DFT results

At the r2SCAN level, decohesion at a (111) layer of tungsten atoms substituting for aluminum in cubic aluminum (space group Fm-3m, no. 225) (W areal density 3.63 nm⁻², i.e. 1 per 4 in-plane primitive cells, uncharged cell, interlayer spacing 2.30 Å at the cut) shows a decohesion stress at 0.25 Å opening without atomic relaxation of 13.4 GPa, a decohesion stress at 0.45 Å opening without atomic relaxation of 16.8 GPa, a decohesion stress at 0.51 Å opening without atomic relaxation of 16.9 GPa, a decohesion stress at 0.65 Å opening without atomic relaxation of 16.2 GPa, a decohesion stress at 0.9 Å opening without atomic relaxation of 13.2 GPa and a decohesion stress at 1.4 Å opening without atomic relaxation of 7.59 GPa.
At the r2SCAN level, (111) cleavage through a layer of interstitial H in cubic copper (space group Fm-3m, no. 225) (18.09 H atoms/nm² (1 per primitive in-plane cell), charge-neutral supercell, cleaved between atomic layers 2.06 Å apart) shows a decohesion stress at 0.25 Å opening without atomic relaxation of 13.0 GPa, a decohesion stress at 0.45 Å opening without atomic relaxation of 16.0 GPa, a decohesion stress at 0.51 Å opening without atomic relaxation of 16.1 GPa, a decohesion stress at 0.65 Å opening without atomic relaxation of 15.5 GPa, a decohesion stress at 0.9 Å opening without atomic relaxation of 12.8 GPa and a decohesion stress at 1.4 Å opening without atomic relaxation of 6.68 GPa.
At the r2SCAN level, mode I cleavage on (211) in cubic sodium chloride (space group Fm-3m, no. 225) (cleaved between atomic layers 1.14 Å apart, each surface terminated by both Na and Cl) shows a decohesion stress at 1.05 Å opening without atomic relaxation of 6.07 GPa, a decohesion stress at 1.4 Å opening without atomic relaxation of 5.46 GPa, a decohesion stress at 1.9 Å opening without atomic relaxation of 4.11 GPa, a decohesion stress at 2.6 Å opening without atomic relaxation of 2.52 GPa and a decohesion stress at 3.6 Å opening without atomic relaxation of 1.17 GPa.
According to r2SCAN, cleavage through a sheet of interstitial B in the (0001) plane of Ru (space group P63/mmc) (3.95 B per nm² or 1 per 4 primitive cells of the plane, neutral cell, cut between atomic planes 2.13 Å apart) has a decohesion stress at 0.25 Å opening without atomic relaxation of 29.1 GPa, a decohesion stress at 0.45 Å opening without atomic relaxation of 36.9 GPa, a decohesion stress at 0.59 Å opening without atomic relaxation of 38.1 GPa, a decohesion stress at 0.65 Å opening without atomic relaxation of 37.9 GPa, a decohesion stress at 0.9 Å opening without atomic relaxation of 34.0 GPa and a decohesion stress at 1.4 Å opening without atomic relaxation of 21.1 GPa.
At the PBEsol level, cleavage through a sheet of Nb on Co sites in the (0001) plane of Co (space group P63/mmc) (4.78 Nb per nm² or 1 per 4 primitive cells of the plane, neutral cell, cut between atomic planes 1.98 Å apart) shows a decohesion stress at 2.2 Å opening without atomic relaxation of 6.40 GPa.
According to r2SCAN, mode I cleavage on (100) in tetragonal tungsten disilicide (space group I4/mmm, no. 139) (C11b, W–Si/W–Si cleavage, interplanar distance 1.61 Å at the cut) has a decohesion stress at 0.15 Å opening without atomic relaxation of 21.9 GPa, a decohesion stress at 0.3 Å opening without atomic relaxation of 35.5 GPa, a decohesion stress at 0.45 Å opening without atomic relaxation of 42.8 GPa, a decohesion stress at 0.6 Å opening without atomic relaxation of 44.9 GPa, a decohesion stress at 0.8 Å opening without atomic relaxation of 42.1 GPa and a decohesion stress at 1.05 Å opening without atomic relaxation of 33.2 GPa.
According to PBEsol, decohesion at a (110) layer of palladium atoms substituting for iron in cubic iron (space group Im-3m, no. 229) (Pd areal density 4.55 nm⁻², i.e. 1 per 4 in-plane primitive cells, uncharged cell, interlayer spacing 1.97 Å at the cut) has a decohesion stress at 2.2 Å opening without atomic relaxation of 6.46 GPa.
According to r2SCAN, mode I cleavage on (103) in tetragonal molybdenum disilicide (space group I4/mmm, no. 139) (C11b, Mo–Si/Mo–Si cleavage, interplanar distance 2.00 Å at the cut) (remark: r2SCAN probably overstates the clean faces' magnetism) has a decohesion stress at 1.05 Å opening without atomic relaxation of 27.4 GPa, a decohesion stress at 1.4 Å opening without atomic relaxation of 13.4 GPa, a decohesion stress at 1.9 Å opening without atomic relaxation of 5.26 GPa, a decohesion stress at 2.6 Å opening without atomic relaxation of 1.93 GPa and a decohesion stress at 3.6 Å opening without atomic relaxation of 0.56 GPa.
At the r2SCAN level, mode I cleavage on (100) in cubic iridium (space group Fm-3m, no. 225) (cleaved between atomic layers spaced 1.92 Å apart) shows a decohesion stress at 0.15 Å opening without atomic relaxation of 27.9 GPa, a decohesion stress at 0.3 Å opening without atomic relaxation of 42.2 GPa, a decohesion stress at 0.45 Å opening without atomic relaxation of 47.9 GPa, a decohesion stress at 0.52 Å opening without atomic relaxation of 48.5 GPa, a decohesion stress at 0.6 Å opening without atomic relaxation of 47.9 GPa and a decohesion stress at 0.8 Å opening without atomic relaxation of 42.8 GPa.
According to r2SCAN, mode I cleavage on (310) in cubic nickel monoaluminide (space group Pm-3m, no. 221) (cleaved between atomic layers 0.90 Å apart, each surface terminated by both Ni and Al) (remark: r2SCAN probably overstates the clean faces' magnetism) has a decohesion stress at 0.15 Å opening without atomic relaxation of 14.1 GPa, a decohesion stress at 0.3 Å opening without atomic relaxation of 22.3 GPa, a decohesion stress at 0.45 Å opening without atomic relaxation of 26.6 GPa, a decohesion stress at 0.6 Å opening without atomic relaxation of 28.4 GPa, a decohesion stress at 0.67 Å opening without atomic relaxation of 28.5 GPa and a decohesion stress at 0.8 Å opening without atomic relaxation of 28.1 GPa.
At the r2SCAN level, (111) cleavage through a layer of interstitial N in cubic rhodium metal (space group Fm-3m, no. 225) (N areal density 4.0 nm⁻², i.e. 1 per 4 in-plane primitive cells, uncharged cell, interlayer spacing 2.19 Å at the cut) shows a decohesion stress at 0.25 Å opening without atomic relaxation of 25.0 GPa, a decohesion stress at 0.45 Å opening without atomic relaxation of 28.6 GPa, a decohesion stress at 0.65 Å opening without atomic relaxation of 25.8 GPa, a decohesion stress at 0.9 Å opening without atomic relaxation of 19.7 GPa, a decohesion stress at 1.4 Å opening without atomic relaxation of 9.85 GPa and a decohesion stress at 2.2 Å opening without atomic relaxation of 3.06 GPa.